First-principles data

GaAuPt$_2$ (space group P2/m) / r²SCAN / net magnetization: 0.00 μB/atom
Pa$_3$Si (space group Pm$\bar{3}$m) / GGA-PBE / theoretical band gap: 0.00 eV
Hf$_{11}$CaRb$_2$N$_{16}$ (space group P2/m) / r²SCAN / volume: 13.9 Å³/atom
anion-first junction between Al$_3$InAs$_4$ and underlying Ge$_7$Sn held at +0.2% strain / HSE06 with PBE spin-orbit shift and PBE potential alignment (remark: positive if it keeps its carrier in the second material) / valence-band lineup: 0.822 eV / CB offset: 1.18 eV
ScW3N6 (space group P63/mcm) / r²SCAN / net magnetization: 0.00 μB/atom
Th$_2$La$_3$C$_3$ (space group R$\bar{3}$m) / r2SCAN+rVV10 (remark: the magnetic order is undecided) / maximum magnetic moment on an individual atom: 0.20 Bohr magnetons / magnetic polarization J: 0.00 T / absolute DOS spin polarization at E$_F$: 0.0 % / energy change from FM to the most stable non-FM ordering: -1.3 meV per magnetic atom
TiP$_2$O$_7$ (titanium pyrophosphate) (space group Pa$\bar{3}$) / r²SCAN / formation enthalpy: -2.67 eV atom⁻¹
LuSbTe(001) slab (space group P4/nmm) / r2SCAN+rVV10 / WF: 5.59 eV